We ran hybrid DFT (HSE06) on aragonite-type EuCO3 and found that its calculated direct gap Eg^dir is 2.58 eV.